First-principles data

With transition-state theory on ωB97M-V//r2SCAN+rVV10, we obtain for the reaction CH4(g) + H* → CH3* + H2(g) (exchange with a surface group; the two bonds swap partners) at a surface Si atom on 4H-polytype SiC(0001) covered by H (surface supercell of 0.98 nm²) (remark: not checked against measurements) a decadic logarithm of the rate per available site in 1/s, from the gas phase over the barrier, at 1 Torr and 1100 °C of -9.3, a decadic logarithm of the rate per available site in 1/s, from the gas phase over the barrier, at 1 Torr and 1350 °C of -7.3 and a decadic logarithm of the rate per available site in 1/s, from the gas phase over the barrier, at 1 Torr and 1600 °C of -5.7.